{"compound": "Zr3SiO8", "space_group": "I-42m", "method": "harmonic phonons in HSE06 (as a correction to r²SCAN's)", "average vibrational frequency calculated with the HSE06 hybrid functional [cm^-1]": 426.1, "zero-point vibrational energy calculated with HSE06 [meV/atom]": 79.2, "wavenumber of the softest cell-doubling phonon with the HSE06 hybrid functional (negative when imaginary) [cm^-1]": 18, "upper limit of the HSE06 phonon spectrum [cm^-1]": 932}
{"compound": "3R-CuGaO₂", "method": "harmonic phonons in HSE06 (as a correction to r²SCAN's)", "average vibrational frequency calculated with the HSE06 hybrid functional [cm^-1]": 349.4, "zero-point vibrational energy calculated with HSE06 [meV/atom]": 65.0, "wavenumber of the softest cell-doubling phonon with the HSE06 hybrid functional (negative when imaginary) [cm^-1]": 51, "upper limit of the HSE06 phonon spectrum [cm^-1]": 771}
{"compound": "wurtzite-derived ZnTiN₂", "method": "harmonic phonons in HSE06 (as a correction to r²SCAN's)", "average vibrational frequency calculated with the HSE06 hybrid functional [cm^-1]": 393.5, "zero-point vibrational energy calculated with HSE06 [meV/atom]": 73.2, "wavenumber of the softest cell-doubling phonon with the HSE06 hybrid functional (negative when imaginary) [cm^-1]": 89, "upper limit of the HSE06 phonon spectrum [cm^-1]": 833}
{"compound": "MgPtO₃", "space_group": "R3c, #161", "method": "harmonic phonons in HSE06 (as a correction to r²SCAN's)", "average vibrational frequency calculated with the HSE06 hybrid functional [cm^-1]": 419, "zero-point vibrational energy calculated with HSE06 [meV/atom]": 77.9, "wavenumber of the softest cell-doubling phonon with the HSE06 hybrid functional (negative when imaginary) [cm^-1]": 113, "HSE06 maximum phonon frequency ω_max [cm^-1]": 708, "one-dimensional root-mean-square displacement of oxygen at 0 K (HSE06) [Å]": 0.049, "HSE06 mean force constant of O [N/m]": 271}
{"compound": "Gd5Y3O12", "space_group": "I212121", "method": "harmonic phonons in HSE06 (as a correction to r²SCAN's, with PBEsol's Born charges)", "average vibrational frequency calculated with the HSE06 hybrid functional [cm^-1]": 300, "zero-point vibrational energy calculated with HSE06 [meV/atom]": 55.9, "wavenumber of the softest cell-doubling phonon with the HSE06 hybrid functional (negative when imaginary) [cm^-1]": 57, "HSE06 maximum phonon frequency ω_max [cm^-1]": 595, "one-dimensional root-mean-square displacement of oxygen at 0 K (HSE06) [Å]": 0.055, "HSE06 mean force constant of O [N/m]": 155}
{"compound": "Zn₂GeO₄", "space_group": "R3̄, #148", "method": "harmonic phonons in HSE06 (as a correction to r²SCAN's)", "average vibrational frequency calculated with the HSE06 hybrid functional [cm^-1]": 370, "zero-point vibrational energy calculated with HSE06 [meV/atom]": 68.7, "wavenumber of the softest cell-doubling phonon with the HSE06 hybrid functional (negative when imaginary) [cm^-1]": 38, "HSE06 maximum phonon frequency ω_max [cm^-1]": 819, "one-dimensional root-mean-square displacement of oxygen at 0 K (HSE06) [Å]": 0.0587, "HSE06 mean force constant of O [N/m]": 268}